Computed values

crystal; space group; functional; result
thionyl chloride (SOCl2); P2_1/c; r²SCAN+rVV10; "field gradient Vzz (S) -19.1 ×10²¹ V/m²; field gradient's asymmetry (S) 0.16; quadrupole coupling size (S) 32.0 MHz; highest NQR line (S) 16.1 MHz; field gradient Vzz (O) 9.80 ×10²¹ V/m²; field gradient's asymmetry (O) 0.34"
Ag3IF3; C2/m; r2SCAN; "field gradient Vzz (I) -50.5 ×10²¹ V/m²; field gradient's asymmetry (I) 0.70; quadrupole coupling size (I) 840 MHz; highest NQR line (I) 233 MHz"
Rb2STe2Tl2; C2/m; r²SCAN+rVV10; "field gradient Vzz (Rb) 4.82 ×10²¹ V/m²; field gradient's asymmetry (Rb) 0.17; quadrupole coupling size (Rb) 15.6 MHz; highest NQR line (Rb) 7.81 MHz; field gradient Vzz (Tl) -16.2 ×10²¹ V/m²; field gradient's asymmetry (Tl) 0.83"
C10H12CuN8S2; P2_1/c; r²SCAN+rVV10; "field gradient Vzz (Cu) -9.10 ×10²¹ V/m²; field gradient's asymmetry (Cu) 0.15; quadrupole coupling size (Cu) 48.4 MHz; highest NQR line (Cu) 24.3 MHz; field gradient Vzz (S) 20.2 ×10²¹ V/m²; field gradient's asymmetry (S) 0.10"
BiCr2O8W; Cmmm; r²SCAN+U; "field gradient Vzz (Bi) -47.0 ×10²¹ V/m²; field gradient's asymmetry (Bi) 0.19; quadrupole coupling size (Bi) 479 MHz; highest NQR line (Bi) 79.6 MHz; field gradient Vzz (Cr) 1.81 ×10²¹ V/m²; field gradient's asymmetry (Cr) 0.11"
CoLuScSi2; C2/m; r2SCAN; "field gradient Vzz (Lu) -8.80 ×10²¹ V/m²; field gradient's asymmetry (Lu) 0.89; quadrupole coupling size (Lu) 743 MHz; highest NQR line (Lu) 146 MHz; field gradient Vzz (Sc) 0.53 ×10²¹ V/m²; field gradient's asymmetry (Sc) 0.55"
Ca2GeTe3; Immm; r²SCAN+rVV10; "field gradient Vzz (Ca) -0.53 ×10²¹ V/m²; field gradient's asymmetry (Ca) 0.42; quadrupole coupling size (Ca) 0.524 MHz; highest NQR line (Ca) 0.110 MHz; field gradient Vzz (Ge) -0.50 ×10²¹ V/m²; field gradient's asymmetry (Ge) 0.91"
MoCr4Al; F-43m; r2SCAN; "field gradient Vzz (Mo) 0.00 ×10²¹ V/m²; field gradient Vzz (Cr) -3.90 ×10²¹ V/m²; field gradient's asymmetry (Cr) 0.00; quadrupole coupling size (Cr) 14.1 MHz; highest NQR line (Cr) 7.07 MHz; field gradient Vzz (Al) 0.00 ×10²¹ V/m²"